According to r²SCAN+rVV10, the N-decorated V_O near the interface of amorphous Al₂O₃ on SnO(001) (2.7 Å into the SnO from interface 1) (remark: one site in one model; shallow levels aren't counted) has a stable charge across the gap of SnO of -1 e.